First-principles data

With r2SCAN+rVV10, we obtain for an uncharged 180° domain wall in an SnS-type monolayer of PbGeTe2 (Ge and Te above, Pb and Te below) (started on a row with a lower metal, two walls per 6 cells) (remark: not checked against measurements; the wall may be at a saddle, and functionals differ widely) a domain wall formation energy (< 0 when stripe domains are lower in energy) of 49.83 meV/Å and a polar displacement ratio u_max/u_0 (peak between walls over uniform layer) of 0.97.